Simulation summary

| crystal | symmetry | theory | result | observed |
|---|---|---|---|---|
| Y₂GaSn₃ | Amm2 | DFT (r2SCAN) | phonon-limited resistivity along the most conductive direction at room temperature 20.68 micro-ohm cm; resistivity anisotropy ρ_max/ρ_min 2.15; phonon-limited resistivity at 77 K from the Ziman formula (r2SCAN) 5.35 micro-ohm cm; r2SCAN relative temperature coefficient of the electron-phonon resistivity, d(ln ρ)/dT, at room temperature 0.346 % per K; electron transport lifetime τ_tr at room temperature (Drude model, r2SCAN) 6.3 fs; intraband plasma energy at the r2SCAN level 5.41 eV | - |
| Fe3PtN | Pm-3m | DFT (PBEsol) | phonon-limited resistivity along the most conductive direction at room temperature 23.37 micro-ohm cm; average current spin polarisation with electron–phonon scattering alone 54 %; magnitude of the average transport spin polarization (electron–phonon scattering only) 54 %; phonon-limited current spin polarization P, maximized over direction 54 % | - |
| SrIrAs | P2₁3 | DFT (PBEsol) | phonon-limited resistivity along the most conductive direction at room temperature 45.43 micro-ohm cm; resistivity anisotropy ρ_max/ρ_min 1.00; ρ_ph(77 K) from Ziman's resistivity formula 8.60 micro-ohm cm; phonon-limited TCR at room temperature 0.353 % per K; Drude relaxation time at room temperature 17.3 fs; Drude plasma frequency ω_p from PBEsol 2.50 eV | - |
| TiAl3-type Pd₃In | - | DFT (PBEsol) | phonon-limited resistivity along the most conductive direction at room temperature 3.88 micro-ohm cm; resistivity anisotropy ρ_max/ρ_min 1.36; ρ_ph(77 K) from Ziman's resistivity formula 0.83 micro-ohm cm; phonon-limited TCR at room temperature 0.353 % per K; Drude relaxation time at room temperature 31.9 fs; Drude plasma frequency ω_p from PBEsol 5.70 eV | - |
| BaSnH | Cmcm | DFT (r2SCAN) | phonon-limited resistivity along the most conductive direction at room temperature 33.64 micro-ohm cm; resistivity anisotropy ρ_max/ρ_min 5.05; phonon-limited resistivity at 77 K from the Ziman formula (r2SCAN) 14.69 micro-ohm cm; r2SCAN relative temperature coefficient of the electron-phonon resistivity, d(ln ρ)/dT, at room temperature 0.35 % per K; electron transport lifetime τ_tr at room temperature (Drude model, r2SCAN) 8.0 fs; intraband plasma energy at the r2SCAN level 3.06 eV | - |
| ScTi2N3 | P-3m1 | DFT (PBEsol) | phonon-limited resistivity along the most conductive direction at room temperature 19.05 micro-ohm cm; resistivity anisotropy ρ_max/ρ_min 1.44; line resistivity at 8 nm linewidth and 300 K (square cross-section) 29.8 micro-ohm cm | - |
| titanium mononitride | - | DFT (PBEsol) | phonon-limited resistivity along the most conductive direction at room temperature 13.86 micro-ohm cm; resistivity anisotropy ρ_max/ρ_min 1.00; ρ_ph(77 K) from Ziman's resistivity formula 0.85 micro-ohm cm; phonon-limited TCR at room temperature 0.446 % per K; Drude relaxation time at room temperature 5.6 fs; Drude plasma frequency ω_p from PBEsol 7.92 eV | plasma energy = 7 eV |
| ZrRu₃C | Pm-3m | DFT (PBEsol) | phonon-limited resistivity along the most conductive direction at room temperature 10.21 micro-ohm cm; resistivity anisotropy ρ_max/ρ_min 1.00; ρ_ph(77 K) from Ziman's resistivity formula 1.17 micro-ohm cm; phonon-limited TCR at room temperature 0.38 % per K; Drude relaxation time at room temperature 26.0 fs; Drude plasma frequency ω_p from PBEsol 4.30 eV | - |
| ε-tantalum mononitride | P-62m | DFT (r2SCAN) | phonon-limited resistivity along the most conductive direction at room temperature 11.36 micro-ohm cm | - |
| KPt₃Al₂ | P6/mmm | DFT (PBEsol) | phonon-limited resistivity along the most conductive direction at room temperature 5.42 micro-ohm cm; resistivity anisotropy ρ_max/ρ_min 4.49; ρ_ph(77 K) from Ziman's resistivity formula 2.17 micro-ohm cm; phonon-limited TCR at room temperature 0.35 % per K; Drude relaxation time at room temperature 11.6 fs; Drude plasma frequency ω_p from PBEsol 6.12 eV | - |
| LiPt₂Zn | Fm-3m | DFT (PBEsol) | phonon-limited resistivity along the most conductive direction at room temperature 3.86 micro-ohm cm; resistivity anisotropy ρ_max/ρ_min 1.00; ρ_ph(77 K) from Ziman's resistivity formula 0.75 micro-ohm cm; phonon-limited TCR at room temperature 0.36 % per K; Drude relaxation time at room temperature 27.6 fs; Drude plasma frequency ω_p from PBEsol 6.77 eV | - |
| YNi₃Be₂ | P6/mmm | DFT (PBEsol) | phonon-limited resistivity along the most conductive direction at room temperature 6.75 micro-ohm cm; resistivity anisotropy ρ_max/ρ_min 2.73; ρ_ph(77 K) from Ziman's resistivity formula 1.40 micro-ohm cm; phonon-limited TCR at room temperature 0.41 % per K; Drude relaxation time at room temperature 17.9 fs; Drude plasma frequency ω_p from PBEsol 4.84 eV | - |
| TiVW4 | P4/mmm | DFT (r2SCAN) | phonon-limited resistivity along the most conductive direction at room temperature 8.15 micro-ohm cm; resistivity anisotropy ρ_max/ρ_min 1.77; phonon-limited resistivity at 77 K from the Ziman formula (r2SCAN) 1.19 micro-ohm cm; r2SCAN relative temperature coefficient of the electron-phonon resistivity, d(ln ρ)/dT, at room temperature 0.38 % per K; electron transport lifetime τ_tr at room temperature (Drude model, r2SCAN) 13.2 fs; intraband plasma energy at the r2SCAN level 6.23 eV | - |
| Ti₂MoTc | Fm-3m | DFT (PBEsol) | phonon-limited resistivity along the most conductive direction at room temperature 15.10 micro-ohm cm; resistivity anisotropy ρ_max/ρ_min 1.00; ρ_ph(77 K) from Ziman's resistivity formula 2.08 micro-ohm cm; phonon-limited TCR at room temperature 0.37 % per K; Drude relaxation time at room temperature 5.2 fs; Drude plasma frequency ω_p from PBEsol 7.92 eV | - |
| Li₄PdH₄ | I4/mmm | DFT (r2SCAN) | phonon-limited resistivity along the most conductive direction at room temperature 13.46 micro-ohm cm; resistivity anisotropy ρ_max/ρ_min 448.25; phonon-limited resistivity at 77 K from the Ziman formula (r2SCAN) 1.31 micro-ohm cm; r2SCAN relative temperature coefficient of the electron-phonon resistivity, d(ln ρ)/dT, at room temperature 0.599 % per K; electron transport lifetime τ_tr at room temperature (Drude model, r2SCAN) 51.1 fs; intraband plasma energy at the r2SCAN level 2.18 eV | - |
| Hf₃TaC₄ | Pm-3m | DFT (PBEsol) | phonon-limited resistivity along the most conductive direction at room temperature 13.63 micro-ohm cm; resistivity anisotropy ρ_max/ρ_min 1.00; line resistivity at 8 nm linewidth and 300 K (square cross-section) 22.0 micro-ohm cm | - |
| PrPd₂Al₃ | P6/mmm | DFT (r2SCAN) | phonon-limited resistivity along the most conductive direction at room temperature 13.68 micro-ohm cm; resistivity anisotropy ρ_max/ρ_min 1.21; phonon-limited resistivity at 77 K from the Ziman formula (r2SCAN) 2.49 micro-ohm cm; r2SCAN relative temperature coefficient of the electron-phonon resistivity, d(ln ρ)/dT, at room temperature 0.364 % per K; electron transport lifetime τ_tr at room temperature (Drude model, r2SCAN) 10.2 fs; intraband plasma energy at the r2SCAN level 5.55 eV | - |
| full-Heusler ScNi₂In | - | DFT (PBEsol) | phonon-limited resistivity along the most conductive direction at room temperature 14.06 micro-ohm cm; resistivity anisotropy ρ_max/ρ_min 1.00; line resistivity at 8 nm linewidth and 300 K (square cross-section) 20.9 micro-ohm cm | - |
| Zr₆RhBi₂ | P-62m | DFT (r2SCAN) | phonon-limited resistivity along the most conductive direction at room temperature 25.70 micro-ohm cm; resistivity anisotropy ρ_max/ρ_min 4.56; phonon-limited resistivity at 77 K from the Ziman formula (r2SCAN) 9.74 micro-ohm cm; r2SCAN relative temperature coefficient of the electron-phonon resistivity, d(ln ρ)/dT, at room temperature 0.352 % per K; electron transport lifetime τ_tr at room temperature (Drude model, r2SCAN) 8.4 fs; intraband plasma energy at the r2SCAN level 3.29 eV | - |
| cobalt ditelluride | P-3m1 | DFT (r2SCAN) | phonon-limited resistivity along the most conductive direction at room temperature 21.40 micro-ohm cm; resistivity anisotropy ρ_max/ρ_min 2.42; phonon-limited resistivity at 77 K from the Ziman formula (r2SCAN) 4.87 micro-ohm cm; r2SCAN relative temperature coefficient of the electron-phonon resistivity, d(ln ρ)/dT, at room temperature 0.35 % per K; electron transport lifetime τ_tr at room temperature (Drude model, r2SCAN) 9.4 fs; intraband plasma energy at the r2SCAN level 4.43 eV | - |
| MgNb2B6 | P6/mmm | DFT (r2SCAN) | phonon-limited resistivity along the most conductive direction at room temperature 14.05 micro-ohm cm; resistivity anisotropy ρ_max/ρ_min 3.09; phonon-limited resistivity at 77 K from the Ziman formula (r2SCAN) 1.31 micro-ohm cm; r2SCAN relative temperature coefficient of the electron-phonon resistivity, d(ln ρ)/dT, at room temperature 0.47 % per K; electron transport lifetime τ_tr at room temperature (Drude model, r2SCAN) 9.8 fs; intraband plasma energy at the r2SCAN level 5.25 eV | - |
| LaIrSi₃ | I4mm | DFT (PBEsol) | phonon-limited resistivity along the most conductive direction at room temperature 24.80 micro-ohm cm; resistivity anisotropy ρ_max/ρ_min 1.01; ρ_ph(77 K) from Ziman's resistivity formula 2.96 micro-ohm cm; phonon-limited TCR at room temperature 0.39 % per K; Drude relaxation time at room temperature 12.5 fs; Drude plasma frequency ω_p from PBEsol 3.96 eV | - |
| Pt₄Zn₂Si | P4/mmm | DFT (r2SCAN) | phonon-limited resistivity along the most conductive direction at room temperature 4.30 micro-ohm cm; resistivity anisotropy ρ_max/ρ_min 1.61; phonon-limited resistivity at 77 K from the Ziman formula (r2SCAN) 1.06 micro-ohm cm; r2SCAN relative temperature coefficient of the electron-phonon resistivity, d(ln ρ)/dT, at room temperature 0.357 % per K; electron transport lifetime τ_tr at room temperature (Drude model, r2SCAN) 21.7 fs; intraband plasma energy at the r2SCAN level 6.27 eV | - |
| ScTa2C3 | P-3m1 | DFT (PBEsol) | phonon-limited resistivity along the most conductive direction at room temperature 17.05 micro-ohm cm; resistivity anisotropy ρ_max/ρ_min 1.32; ρ_ph(77 K) from Ziman's resistivity formula 2.25 micro-ohm cm; phonon-limited TCR at room temperature 0.46 % per K; Drude relaxation time at room temperature 8.9 fs; Drude plasma frequency ω_p from PBEsol 5.19 eV | - |
| KBa3Ge4 | Pmm2 | DFT (PBEsol) | phonon-limited resistivity along the most conductive direction at room temperature 54.17 micro-ohm cm; resistivity anisotropy ρ_max/ρ_min 136.03; ρ_ph(77 K) from Ziman's resistivity formula 22.06 micro-ohm cm; phonon-limited TCR at room temperature 0.35 % per K; Drude relaxation time at room temperature 10.1 fs; Drude plasma frequency ω_p from PBEsol 2.12 eV | - |
| SrNi₂Si₂ | I4/mmm | DFT (PBEsol) | phonon-limited resistivity along the most conductive direction at room temperature 22.37 micro-ohm cm; resistivity anisotropy ρ_max/ρ_min 1.00; line resistivity at 8 nm linewidth and 300 K (square cross-section) 31.0 micro-ohm cm | - |
| Li₃CoNi₃Al₇ | R3m | DFT (PBEsol) | phonon-limited resistivity along the most conductive direction at room temperature 8.22 micro-ohm cm; resistivity anisotropy ρ_max/ρ_min 1.97; ρ_ph(77 K) from Ziman's resistivity formula 0.88 micro-ohm cm; phonon-limited TCR at room temperature 0.413 % per K; Drude relaxation time at room temperature 19.9 fs; Drude plasma frequency ω_p from PBEsol 5.00 eV | - |
| MgTi₄C₂S | P-6m2 | DFT (PBEsol) | phonon-limited resistivity along the most conductive direction at room temperature 15.71 micro-ohm cm; resistivity anisotropy ρ_max/ρ_min 4.11; ρ_ph(77 K) from Ziman's resistivity formula 1.77 micro-ohm cm; phonon-limited TCR at room temperature 0.42 % per K; Drude relaxation time at room temperature 26.2 fs; Drude plasma frequency ω_p from PBEsol 2.98 eV | - |
| La2PdPtP2 | P-6m2 | DFT (PBEsol) | phonon-limited resistivity along the most conductive direction at room temperature 36.92 micro-ohm cm; resistivity anisotropy ρ_max/ρ_min 4.38; line resistivity at 8 nm linewidth and 300 K (square cross-section) 62.4 micro-ohm cm | - |
| HfBH | R-3m | DFT (PBEsol) | phonon-limited resistivity along the most conductive direction at room temperature 5.50 micro-ohm cm; resistivity anisotropy ρ_max/ρ_min 1.21; line resistivity at 8 nm linewidth and 300 K (square cross-section) 25.7 micro-ohm cm | - |
| TaBeB | P-6m2 | DFT (r2SCAN) | phonon-limited resistivity along the most conductive direction at room temperature 13.49 micro-ohm cm; resistivity anisotropy ρ_max/ρ_min 1.21; phonon-limited resistivity at 77 K from the Ziman formula (r2SCAN) 1.63 micro-ohm cm; r2SCAN relative temperature coefficient of the electron-phonon resistivity, d(ln ρ)/dT, at room temperature 0.47 % per K; electron transport lifetime τ_tr at room temperature (Drude model, r2SCAN) 111.6 fs; intraband plasma energy at the r2SCAN level 1.70 eV | - |
| LiPtAuIn4 | P4/mmm | DFT (PBEsol) | phonon-limited resistivity along the most conductive direction at room temperature 9.02 micro-ohm cm; resistivity anisotropy ρ_max/ρ_min 1.10; ρ_ph(77 K) from Ziman's resistivity formula 1.93 micro-ohm cm; phonon-limited TCR at room temperature 0.35 % per K; Drude relaxation time at room temperature 11.4 fs; Drude plasma frequency ω_p from PBEsol 6.79 eV | - |